Relaxed structures from a DFT study of Al(CH3)3 adsorbed on Al-terminated γ-TiAl(110) precovered with 3.7 CH3CH(CH3)O per nm²

They can include metastable forms and reference structures, such as a clean host or a free molecule. Learned potentials proposed many of the starting structures, and made any amorphous part.

A slab (Al49C18H44O5Ti36), relaxed in rev-vdW-DF2 with the first 48 atoms held:
152
Lattice="12.1905 0 0 -4.0635 11.2331 0 0 0 30" pbc="T T F"
Al 0 1.404 6
Al 4.064 1.404 6
Al 8.127 1.404 6
Al 0 4.212 6
Al 4.064 4.212 6
Al 8.127 4.212 6
Al 0 7.021 6
Al 4.064 7.021 6
Al 8.127 7.021 6
Al 0 9.829 6
Al 4.064 9.829 6
Al 8.127 9.829 6
Ti 2.032 0 7.404
Ti 6.095 0 7.404
Ti 10.159 0 7.404
Ti 2.032 2.808 7.404
Ti 6.095 2.808 7.404
Ti 10.159 2.808 7.404
Ti -2.032 5.617 7.404
Ti 2.032 5.617 7.404
Ti 6.095 5.617 7.404
Ti -2.032 8.425 7.404
Ti 2.032 8.425 7.404
Ti 6.095 8.425 7.404
Al 0 1.404 8.808
Al 4.064 1.404 8.808
Al 8.127 1.404 8.808
Al 0 4.212 8.808
Al 4.064 4.212 8.808
Al 8.127 4.212 8.808
Al 0 7.021 8.808
Al 4.064 7.021 8.808
Al 8.127 7.021 8.808
Al 0 9.829 8.808
Al 4.064 9.829 8.808
Al 8.127 9.829 8.808
Ti 2.032 0 10.212
Ti 6.095 0 10.212
Ti 10.159 0 10.212
Ti 2.032 2.808 10.212
Ti 6.095 2.808 10.212
Ti 10.159 2.808 10.212
Ti -2.032 5.617 10.212
Ti 2.032 5.617 10.212
Ti 6.095 5.617 10.212
Ti -2.032 8.425 10.212
Ti 2.032 8.425 10.212
Ti 6.095 8.425 10.212
Al 8.142 1.414 11.62
Al 0.004 4.195 11.612
Al 4.057 4.179 11.62
Al 8.133 4.212 11.6
Al 0.01 7.029 11.611
Al 4.052 7.002 11.596
Al 8.129 7.057 11.616
Al 0.009 9.838 11.638
Al 4.067 9.83 11.629
Al 8.117 9.841 11.643
Al -0.004 1.389 11.667
Al 4.056 1.402 11.665
Ti 2.028 5.541 12.928
Ti 6.104 5.619 12.874
Ti -2.036 5.657 12.883
Ti 6.111 0.001 12.995
Ti 6.075 2.801 13.04
Ti 10.18 2.843 13.048
Ti 2.075 8.4 13.011
Ti 2.053 0.024 13.133
Ti 2.007 2.762 13.116
Ti 6.001 8.422 13.05
Ti -1.994 8.507 13.092
Ti 6.048 11.195 13.146
Al 8.138 1.439 14.3
Al 8.054 9.768 14.313
Al -0.233 1.417 14.432
Al 4.166 4.139 14.449
Al 8.09 4.2 14.366
Al -0.112 4.285 14.437
Al 4.025 6.979 14.409
Al 8.113 7.042 14.391
Al -0.005 7.07 14.399
Al 0.141 9.853 14.359
Al 3.937 9.834 14.552
O 1.649 1.328 14.796
Al 5.318 1.343 15.165
O 4.119 5.577 15.721
O 8.194 5.598 15.658
O 0 5.739 15.764
H 3.232 1.182 16.095
Al 5.909 10.723 16.082
C 2.135 1.272 16.186
H 2.137 3.426 16.375
H -2.231 10.363 16.41
H 9.959 4.997 16.549
H 5.966 5.72 16.654
H 1.444 7.878 16.704
H 3.046 9.299 16.673
C 3.813 10.091 16.693
H 1.763 5.446 16.804
H -2.423 7.466 16.83
H 6.605 8.3 16.771
C 1.592 0.07 16.928
O 5.581 1.31 16.881
C 1.771 2.54 16.912
C 9.001 5.434 16.877
H 3.286 11.039 16.865
H 0.5 0.151 17.045
H 0.677 2.606 17
C 4.907 5.648 16.959
C 0.753 5.837 17.018
H 8.016 9.316 17.039
H 8.98 1.716 17.073
H 10.736 1.814 17.126
H 4.567 7.778 17.103
C 6.919 9.304 17.093
H 4.978 3.488 17.242
C 9.889 1.119 17.256
H 7.917 3.588 17.295
C 0.861 7.294 17.434
H 0.099 10.371 17.42
C 9.229 6.788 17.513
H -0.14 7.743 17.522
H 4.407 9.86 17.595
H -0.36 4.091 17.736
C 4.5 6.884 17.731
C 4.675 4.398 17.78
C 8.289 4.48 17.822
H 8.267 7.247 17.779
H 2.027 0.042 17.938
H 2.189 2.523 17.929
H 3.613 4.324 18.06
C 0.084 5.018 18.119
H 3.47 6.788 18.102
C 5.103 0.96 18.165
H 6.664 9.419 18.166
H 9.869 0.806 18.318
H 7.436 4.978 18.306
H 1.635 10.107 18.276
C 0.713 10.703 18.271
H 4.174 1.536 18.366
H -2.376 6.685 18.438
H 1.354 7.375 18.415
H 8.983 4.139 18.606
H -0.712 5.593 18.608
H 5.169 7.033 18.593
H 5.262 4.451 18.71
H 0.825 4.75 18.889
H 7.074 0.797 19.052
H 6.374 2.431 19.145
C 6.142 1.36 19.212
H 0.158 10.493 19.2
H 5.773 1.143 20.227

A slab (Al49C18H44O5Ti36), relaxed in rev-vdW-DF2 with the first 48 atoms held:
152
Lattice="12.1905 0 0 -4.0635 11.2331 0 0 0 30" pbc="T T F"
Al 0 1.404 6
Al 4.064 1.404 6
Al 8.127 1.404 6
Al 0 4.212 6
Al 4.064 4.212 6
Al 8.127 4.212 6
Al 0 7.021 6
Al 4.064 7.021 6
Al 8.127 7.021 6
Al 0 9.829 6
Al 4.064 9.829 6
Al 8.127 9.829 6
Ti 2.032 0 7.404
Ti 6.095 0 7.404
Ti 10.159 0 7.404
Ti 2.032 2.808 7.404
Ti 6.095 2.808 7.404
Ti 10.159 2.808 7.404
Ti -2.032 5.617 7.404
Ti 2.032 5.617 7.404
Ti 6.095 5.617 7.404
Ti -2.032 8.425 7.404
Ti 2.032 8.425 7.404
Ti 6.095 8.425 7.404
Al 0 1.404 8.808
Al 4.064 1.404 8.808
Al 8.127 1.404 8.808
Al 0 4.212 8.808
Al 4.064 4.212 8.808
Al 8.127 4.212 8.808
Al 0 7.021 8.808
Al 4.064 7.021 8.808
Al 8.127 7.021 8.808
Al 0 9.829 8.808
Al 4.064 9.829 8.808
Al 8.127 9.829 8.808
Ti 2.032 0 10.212
Ti 6.095 0 10.212
Ti 10.159 0 10.212
Ti 2.032 2.808 10.212
Ti 6.095 2.808 10.212
Ti 10.159 2.808 10.212
Ti -2.032 5.617 10.212
Ti 2.032 5.617 10.212
Ti 6.095 5.617 10.212
Ti -2.032 8.425 10.212
Ti 2.032 8.425 10.212
Ti 6.095 8.425 10.212
Al -0.001 1.415 11.621
Al 4.054 1.41 11.629
Al 8.132 1.411 11.629
Al 0.003 4.205 11.607
Al 4.065 4.198 11.619
Al 8.129 4.197 11.617
Al 0 7.034 11.616
Al 4.065 7.034 11.619
Al 8.132 7.028 11.607
Al -0.009 9.824 11.629
Al 4.068 9.822 11.627
Al 8.128 9.819 11.621
Ti 6.086 0.003 12.925
Ti -2.022 5.619 12.91
Ti 2.041 5.61 12.914
Ti 6.109 5.619 12.914
Ti 1.982 0 12.975
Ti 10.191 -0.001 12.982
Ti 10.148 2.812 13.046
Ti 6.095 8.417 13.043
Ti 2.038 2.808 13.05
Ti 6.094 2.814 13.063
Ti -2.02 8.427 13.053
Ti 2.017 8.419 13.057
Al -0.009 1.398 14.36
Al 4.108 1.414 14.429
Al 8.109 1.438 14.427
Al -0.031 4.18 14.404
Al 4.048 4.205 14.431
Al 8.117 4.218 14.428
Al -0.015 7.022 14.433
Al 4.04 7.029 14.415
Al 8.107 7.049 14.412
Al 0.051 9.824 14.431
Al 4.042 9.788 14.395
Al 8.117 9.833 14.361
O 4.04 11.208 15.646
O 3.897 0.006 15.738
O 0.106 5.573 15.71
O 4.175 5.636 15.726
O 8.242 5.649 15.717
H -2.145 11.087 16.348
H 1.992 5.347 16.542
H 6.078 5.677 16.545
H -2.063 5.718 16.575
C -1.148 11.215 16.818
H 2.741 2.134 16.887
C 0.956 5.482 16.898
C 5.037 5.676 16.909
C 9.078 5.686 16.917
H 6.005 0.616 17.149
H 0.57 3.354 17.12
H 9.138 3.53 17.135
H 1.21 7.63 17.081
H 5.008 7.841 17.065
H 8.932 7.846 17.096
H -0.941 9.077 17.128
C 3.964 11.09 17.097
H 5.024 3.522 17.156
H 3.639 10.051 17.299
H 6.071 10.604 17.256
H 7.258 1.859 17.403
H 9.763 1.097 17.48
C 6.976 0.817 17.625
C 2.948 1.296 17.572
C 9.41 0.075 17.692
C 0.532 4.276 17.721
C 4.79 4.428 17.739
C 8.84 4.417 17.718
C 0.849 6.777 17.68
C 8.761 6.945 17.708
C 4.763 6.958 17.678
C -0.864 10.013 17.702
H 3.927 1.459 18.048
H 7.777 4.32 17.988
H 7.713 6.948 18.043
H -0.197 6.966 17.97
H 3.706 7.018 17.977
H -0.493 4.401 18.101
H 3.74 4.372 18.066
H 0.167 10.08 18.101
H 2.175 1.301 18.358
H -1.591 9.966 18.529
H 1.208 4.149 18.582
H 5.43 4.432 18.636
H 9.431 4.43 18.647
H 1.453 6.72 18.599
H 5.38 6.997 18.59
H 9.409 7.008 18.597
H 6.874 0.712 18.716
H 5.32 11.163 18.783
H 2.42 9.146 19.079
C 2.298 9.213 20.173
H -0.721 7.418 20.378
H 4.716 1.07 20.474
H 3.039 9.945 20.53
H 2.577 8.226 20.577
Al 0.455 9.718 20.66
H -1.917 8.654 20.848
H 3.047 0.621 20.903
C -0.881 8.313 21
C 4.106 0.365 21.061
H 4.325 0.572 22.124
H -0.812 7.979 22.051

A slab (Al49C18H44O5Ti36), relaxed in rev-vdW-DF2 with the first 48 atoms held:
152
Lattice="12.1905 0 0 -4.0635 11.2331 0 0 0 30" pbc="T T F"
Al 0 1.404 6
Al 4.064 1.404 6
Al 8.127 1.404 6
Al 0 4.212 6
Al 4.064 4.212 6
Al 8.127 4.212 6
Al 0 7.021 6
Al 4.064 7.021 6
Al 8.127 7.021 6
Al 0 9.829 6
Al 4.064 9.829 6
Al 8.127 9.829 6
Ti 2.032 0 7.404
Ti 6.095 0 7.404
Ti 10.159 0 7.404
Ti 2.032 2.808 7.404
Ti 6.095 2.808 7.404
Ti 10.159 2.808 7.404
Ti -2.032 5.617 7.404
Ti 2.032 5.617 7.404
Ti 6.095 5.617 7.404
Ti -2.032 8.425 7.404
Ti 2.032 8.425 7.404
Ti 6.095 8.425 7.404
Al 0 1.404 8.808
Al 4.064 1.404 8.808
Al 8.127 1.404 8.808
Al 0 4.212 8.808
Al 4.064 4.212 8.808
Al 8.127 4.212 8.808
Al 0 7.021 8.808
Al 4.064 7.021 8.808
Al 8.127 7.021 8.808
Al 0 9.829 8.808
Al 4.064 9.829 8.808
Al 8.127 9.829 8.808
Ti 2.032 0 10.212
Ti 6.095 0 10.212
Ti 10.159 0 10.212
Ti 2.032 2.808 10.212
Ti 6.095 2.808 10.212
Ti 10.159 2.808 10.212
Ti -2.032 5.617 10.212
Ti 2.032 5.617 10.212
Ti 6.095 5.617 10.212
Ti -2.032 8.425 10.212
Ti 2.032 8.425 10.212
Ti 6.095 8.425 10.212
Al 4.075 1.408 11.61
Al 8.115 1.4 11.616
Al 0 4.188 11.634
Al 4.069 4.224 11.598
Al 8.128 4.215 11.613
Al -0.006 7.01 11.627
Al 4.07 7.011 11.603
Al 8.126 7.042 11.62
Al 0.001 9.809 11.616
Al 4.063 9.846 11.643
Al 8.12 9.85 11.648
Al 0 1.396 11.673
Ti 6.128 5.638 12.909
Ti 2.091 8.433 12.93
Ti 6.015 0.022 13.018
Ti 2.148 2.767 12.996
Ti 6.097 2.811 13.037
Ti 10.076 2.789 12.993
Ti -1.986 5.616 12.985
Ti 1.971 5.595 12.967
Ti -2.076 8.424 13
Ti 6.054 8.47 13.097
Ti -1.922 11.226 13.055
Ti 6.04 11.22 13.126
Al 8.069 1.408 14.325
Al 4.092 4.166 14.341
Al 8.185 9.841 14.335
Al 0.053 1.35 14.43
Al -0.027 4.229 14.409
Al 0.056 7.007 14.432
Al 4.05 7.058 14.386
Al 0.114 9.815 14.432
Al 8.088 4.215 14.456
Al 8.107 7.032 14.464
Al 3.808 9.841 14.647
Al 3.997 1.407 14.752
O 4.065 5.579 15.562
O 0.107 2.809 15.663
O 0.033 8.428 15.738
O 8.151 5.618 15.786
Al 6.016 10.87 15.926
H -2.316 9.682 16.377
O 3.973 1.622 16.517
H 10.153 2.096 16.748
H 6.486 2.409 16.668
H 1.83 3.228 16.742
H 10.011 5.575 16.689
H 2.498 9.34 16.682
C 3.53 9.731 16.682
H 1.441 0.811 16.901
H 8.507 1.464 16.918
H 6.683 8.51 16.882
C 9.574 1.211 17.044
C 0.806 2.873 16.956
C 3.978 5.377 17.01
C 8.953 5.612 17.019
H 1.856 5.74 16.953
H -1.333 7.505 16.956
C -0.695 8.398 17.017
H 6.122 5.48 17.146
H -0.926 10.544 17.054
H 3.898 4.283 17.151
H 8.802 7.775 17.208
H 4.158 9.01 17.224
C 6.761 9.549 17.225
C -1.544 9.639 17.158
H 5.317 0.234 17.276
H 8.755 3.466 17.28
H 3.517 10.672 17.252
H -0.082 4.82 17.379
H 2.84 7.153 17.412
C 4.885 1.225 17.534
C 2.738 6.065 17.522
H 7.81 9.739 17.502
C 0.878 1.486 17.559
H 5.29 6.993 17.577
H -0.129 1.084 17.739
C 6.023 2.229 17.651
C 5.244 5.896 17.653
C 8.63 4.391 17.849
C 8.689 6.872 17.817
C 0.07 3.844 17.865
H 5.634 3.188 18.025
H 9.724 1.024 18.124
H -0.911 3.435 18.14
H 0.812 7.312 18.147
H -2.032 9.664 18.144
H 7.604 4.437 18.233
H 7.672 6.869 18.229
C 0.253 8.249 18.193
H 0.965 9.087 18.241
H 6.168 9.655 18.152
H 6.796 1.877 18.352
H 1.41 1.529 18.52
H 2.584 5.837 18.589
H 9.31 4.344 18.715
H 5.274 5.625 18.721
H 9.397 6.931 18.66
H 0.651 4.009 18.786
H 3.374 0.37 18.879
C 4.178 1.115 18.885
H -0.335 8.248 19.125
H 3.744 2.092 19.156
H 4.901 0.833 19.666

A slab (Al49C18H44O5Ti36), relaxed in rev-vdW-DF2 with the first 48 atoms held:
152
Lattice="12.1905 0 0 -4.0635 11.2331 0 0 0 30" pbc="T T F"
Al 0 1.404 6
Al 4.064 1.404 6
Al 8.127 1.404 6
Al 0 4.212 6
Al 4.064 4.212 6
Al 8.127 4.212 6
Al 0 7.021 6
Al 4.064 7.021 6
Al 8.127 7.021 6
Al 0 9.829 6
Al 4.064 9.829 6
Al 8.127 9.829 6
Ti 2.032 0 7.404
Ti 6.095 0 7.404
Ti 10.159 0 7.404
Ti 2.032 2.808 7.404
Ti 6.095 2.808 7.404
Ti 10.159 2.808 7.404
Ti -2.032 5.617 7.404
Ti 2.032 5.617 7.404
Ti 6.095 5.617 7.404
Ti -2.032 8.425 7.404
Ti 2.032 8.425 7.404
Ti 6.095 8.425 7.404
Al 0 1.404 8.808
Al 4.064 1.404 8.808
Al 8.127 1.404 8.808
Al 0 4.212 8.808
Al 4.064 4.212 8.808
Al 8.127 4.212 8.808
Al 0 7.021 8.808
Al 4.064 7.021 8.808
Al 8.127 7.021 8.808
Al 0 9.829 8.808
Al 4.064 9.829 8.808
Al 8.127 9.829 8.808
Ti 2.032 0 10.212
Ti 6.095 0 10.212
Ti 10.159 0 10.212
Ti 2.032 2.808 10.212
Ti 6.095 2.808 10.212
Ti 10.159 2.808 10.212
Ti -2.032 5.617 10.212
Ti 2.032 5.617 10.212
Ti 6.095 5.617 10.212
Ti -2.032 8.425 10.212
Ti 2.032 8.425 10.212
Ti 6.095 8.425 10.212
Al 0 1.415 11.622
Al 4.054 1.41 11.631
Al 8.132 1.41 11.63
Al 0.003 4.205 11.606
Al 4.065 4.198 11.619
Al 8.129 4.195 11.616
Al 0 7.034 11.614
Al 4.066 7.034 11.619
Al 8.132 7.027 11.607
Al -0.01 9.825 11.629
Al 4.069 9.822 11.627
Al 8.128 9.82 11.62
Ti 6.084 0.001 12.926
Ti -2.022 5.618 12.907
Ti 2.043 5.611 12.913
Ti 6.111 5.618 12.913
Ti 1.982 0.002 12.977
Ti 10.148 2.81 13.047
Ti -2.023 8.428 13.05
Ti 6.1 8.415 13.042
Ti 6.13 11.232 12.984
Ti 2.038 2.81 13.054
Ti 6.093 2.811 13.065
Ti 2.013 8.418 13.056
Al -0.008 1.401 14.364
Al 4.106 1.413 14.439
Al 8.107 1.434 14.431
Al -0.033 4.187 14.397
Al 4.052 4.205 14.432
Al 8.114 4.215 14.425
Al -0.02 7.027 14.423
Al 4.043 7.028 14.411
Al 8.111 7.046 14.414
Al 0.049 9.824 14.438
Al 4.042 9.782 14.389
Al 8.12 9.832 14.363
O 4.035 11.196 15.642
O 3.893 0.003 15.741
O 0.106 5.588 15.712
O 4.186 5.636 15.725
O 8.252 5.64 15.717
H -2.148 11.139 16.359
H 2.02 5.415 16.489
H 6.097 5.676 16.529
H -2.046 5.735 16.556
C -1.148 11.208 16.831
C 0.989 5.514 16.87
C 5.058 5.676 16.901
C 9.101 5.668 16.909
H 2.831 2.133 16.974
H 0.664 3.363 17.056
H 9.219 3.507 17.07
H 1.178 7.662 17.087
H 5.039 7.841 17.055
H 8.883 7.817 17.138
H -1.015 9.061 17.066
C 3.975 11.061 17.094
H 6.027 0.61 17.167
H 5.045 3.523 17.151
H 6.08 10.553 17.224
H 3.641 10.024 17.288
H 7.297 1.834 17.442
H 9.791 1.049 17.456
C 7.001 0.791 17.643
C 3.002 1.262 17.627
C 9.431 0.03 17.67
C 0.627 4.275 17.674
C 4.818 4.429 17.735
C 8.905 4.372 17.678
C 0.863 6.79 17.683
C 8.761 6.898 17.734
C 4.793 6.96 17.671
C -0.905 9.972 17.676
H 7.848 4.241 17.959
H -0.177 6.942 18.013
H 3.736 7.025 17.973
H 3.986 1.369 18.11
H -0.389 4.364 18.093
H 3.772 4.376 18.075
H 7.724 6.856 18.099
H 0.108 9.986 18.11
H 2.229 1.266 18.412
H 1.376 4.145 18.479
H -1.639 9.922 18.496
H 5.466 4.434 18.626
H 9.506 4.376 18.601
H 1.501 6.737 18.58
H 5.415 6.996 18.579
H 9.433 6.967 18.605
H 6.9 0.666 18.733
H 5.359 11.121 18.762
H -0.13 1.547 19.318
H 10.549 2.198 19.982
C -0.572 2.05 20.195
H 2.837 2.895 20.445
H -1.61 5.422 20.507
Al 0.368 3.722 20.635
H 2.801 4.646 20.762
H -0.073 6.281 20.771
H 11.687 1.329 21.029
C 2.306 3.689 20.993
C -0.638 5.37 21.023
H 2.481 3.502 22.067
H -0.857 5.428 22.105

A slab (Al49C18H44O5Ti36), relaxed in rev-vdW-DF2 with the first 48 atoms held:
152
Lattice="12.1905 0 0 -4.0635 11.2331 0 0 0 30" pbc="T T F"
Al 0 1.404 6
Al 4.064 1.404 6
Al 8.127 1.404 6
Al 0 4.212 6
Al 4.064 4.212 6
Al 8.127 4.212 6
Al 0 7.021 6
Al 4.064 7.021 6
Al 8.127 7.021 6
Al 0 9.829 6
Al 4.064 9.829 6
Al 8.127 9.829 6
Ti 2.032 0 7.404
Ti 6.095 0 7.404
Ti 10.159 0 7.404
Ti 2.032 2.808 7.404
Ti 6.095 2.808 7.404
Ti 10.159 2.808 7.404
Ti -2.032 5.617 7.404
Ti 2.032 5.617 7.404
Ti 6.095 5.617 7.404
Ti -2.032 8.425 7.404
Ti 2.032 8.425 7.404
Ti 6.095 8.425 7.404
Al 0 1.404 8.808
Al 4.064 1.404 8.808
Al 8.127 1.404 8.808
Al 0 4.212 8.808
Al 4.064 4.212 8.808
Al 8.127 4.212 8.808
Al 0 7.021 8.808
Al 4.064 7.021 8.808
Al 8.127 7.021 8.808
Al 0 9.829 8.808
Al 4.064 9.829 8.808
Al 8.127 9.829 8.808
Ti 2.032 0 10.212
Ti 6.095 0 10.212
Ti 10.159 0 10.212
Ti 2.032 2.808 10.212
Ti 6.095 2.808 10.212
Ti 10.159 2.808 10.212
Ti -2.032 5.617 10.212
Ti 2.032 5.617 10.212
Ti 6.095 5.617 10.212
Ti -2.032 8.425 10.212
Ti 2.032 8.425 10.212
Ti 6.095 8.425 10.212
Al 0 1.414 11.62
Al 4.055 1.41 11.629
Al 8.132 1.411 11.629
Al 0.003 4.206 11.607
Al 4.065 4.199 11.618
Al 8.129 4.197 11.617
Al 0.001 7.035 11.616
Al 4.065 7.034 11.618
Al 8.132 7.028 11.607
Al -0.009 9.824 11.629
Al 4.069 9.823 11.627
Al 8.128 9.819 11.62
Ti 6.087 0.003 12.924
Ti -2.021 5.62 12.909
Ti 2.041 5.61 12.913
Ti 6.109 5.619 12.913
Ti 1.982 0 12.975
Ti 10.192 -0.001 12.981
Ti 2.037 2.808 13.05
Ti 10.149 2.813 13.044
Ti 6.095 8.417 13.042
Ti 6.094 2.815 13.063
Ti -2.019 8.428 13.053
Ti 2.017 8.419 13.057
Al -0.008 1.399 14.359
Al 4.109 1.414 14.428
Al 8.11 1.44 14.425
Al -0.031 4.18 14.403
Al 4.048 4.205 14.43
Al 8.118 4.22 14.429
Al -0.014 7.022 14.434
Al 4.04 7.028 14.415
Al 8.107 7.05 14.411
Al 0.052 9.824 14.431
Al 4.041 9.787 14.394
Al 8.118 9.833 14.36
O 4.05 11.21 15.642
O 3.899 0.006 15.737
O 0.105 5.572 15.711
O 4.174 5.633 15.724
O 8.242 5.653 15.718
H -2.139 11.077 16.354
H 1.989 5.352 16.549
H 6.078 5.678 16.544
H -2.064 5.727 16.578
C -1.142 11.213 16.82
H 2.734 2.132 16.88
C 0.951 5.479 16.902
C 5.036 5.671 16.907
C 9.077 5.696 16.919
H 0.578 3.346 17.108
H 5.033 3.517 17.145
H 9.136 3.541 17.145
H 1.191 7.626 17.1
H 4.997 7.835 17.073
H 8.933 7.857 17.089
H -0.922 9.078 17.141
C 3.998 11.098 17.095
H 6.031 0.602 17.174
H 6.112 10.635 17.227
H 3.688 10.058 17.307
H 9.79 1.126 17.443
H 7.274 1.861 17.398
C 7.007 0.817 17.632
C 2.949 1.299 17.567
C 9.451 0.102 17.668
C 0.531 4.264 17.715
C 4.794 4.418 17.732
C 8.838 4.43 17.724
C 0.833 6.768 17.693
C 4.756 6.948 17.682
C 8.758 6.959 17.704
C -0.846 10.019 17.709
H 3.929 1.47 18.038
H 7.776 4.335 17.995
H -0.215 6.947 17.981
H 3.699 7.002 17.981
H 7.708 6.964 18.034
H -0.497 4.379 18.091
H 3.743 4.357 18.057
H 0.188 10.093 18.099
H 2.18 1.302 18.356
H -1.565 9.972 18.541
H 1.204 4.136 18.578
H 5.432 4.421 18.63
H 1.436 6.708 18.612
H 5.373 6.986 18.595
H 9.402 7.024 18.595
H 6.925 0.72 18.726
H 9.429 4.447 18.653
H 5.377 11.198 18.761
H 2.456 9.127 19.047
C 2.351 9.203 20.143
H 4.899 1.13 20.401
H -0.771 7.571 20.369
H 2.591 8.207 20.548
H 3.129 9.904 20.487
Al 0.538 9.792 20.65
H 3.223 0.759 20.872
C 4.273 0.463 21.015
C -0.844 8.446 21.035
H -1.869 8.842 20.965
H 4.522 0.684 22.069
H -0.722 8.063 22.063
